Compound  Symmetry  System  Functional  Remark  Energy of substitution [eV]
HfCu8In3  Cm  Sn at the In position (next to 12 Cu, 3 Hf and 1 In), 1 out of 9  HSE06 hybrid DFT  -  0.35
Pt2ZnGa2  P-3m1  Ag substituting for Zn, 1 in 6  r²SCAN+SOC  -  1.15
Sc3InAl2N6  Pmmm  Si at the Al position, 1 out of 8  HSE06 hybrid DFT  doubtful: it includes the strain energy of another functional's geometry  2.30
Ti2GaC MAX phase  -  W at the Ti position, 1 out of 16  WC  doubtful: it includes the strain energy of another functional's geometry  0.79
V2PdAuS4  P-3m1  Mn at the vanadium position, 1 out of 8  r²SCAN+rVV10  -  1.90
NiO  R-3m  Sc substituting for Ni, 1 in 14  r2SCAN meta-GGA  -  -4.34
Hg2ZnTe3  I-4m2  Bi at the Te position (next to 4 Hg), 1 out of 15  DFT (PBEsol)  -  1.27
Hg5ZnTe6  P3m1  In substituting for Hg (site 3 of 5), 1 in 15  HSE06 hybrid DFT  doubtful: it includes the strain energy of another functional's geometry  0.15
Hf3ZrN2  P-3m1  W at the Zr position, 1 out of 6  DFT-LDA  doubtful: it includes the strain energy of another functional's geometry  1.51
GaAl3PAs3  Amm2  Pb at the Al position (next to 4 As), 1 out of 18  r2SCAN meta-GGA  doubtful  2.56
NiCl2  P63mc  S at the Cl position (site 2 of 2), 1 out of 16  HSE06 hybrid DFT  doubtful: it includes the strain energy of another functional's geometry  2.72
cinnabar-phase CdTe  -  Al at the Cd position, 1 out of 12  MACE-MPA-0+D3(BJ) (machine-learned potential)  -  0.23
TaSe2  P-6m2  Re substituting for Ta (site 3 of 3), 1 in 12  PET-OMAD-S (machine-learned potential)  doubtful: it includes the strain energy of another functional's geometry  0.96
PtAu2Sn3  R-3c  In at the Sn position, 1 out of 12  r²SCAN+SOC  doubtful: it includes the strain energy of another functional's geometry  -0.29
RbMnO4  Pnma  Tc at the Mn position, 1 out of 4  DFT-LDA  doubtful: it includes the strain energy of another functional's geometry  -1.36
SnGeSi2O8  P2/m  Sb at the Sn position, 1 out of 4  mBEEF  doubtful: it includes the strain energy of another functional's geometry  2.67